Simulation summary

## hexagonal La2O3(0001) dosed from the pristine state to 11.6 adsorbed HCl per nm², 1.20 nm² cell
r²SCAN+rVV10 results
remark: a rebuilt layer, which a real surface needn't reach; from a provisional projection
initial-state average ICOHP of the back bonds to La left unbroken, for surface O that gains 1 added H neighbours: -3.24 eV
average O-La back-bond ICOHP after surface modification (unbroken bonds, surface O with 1 added H): -2.55 eV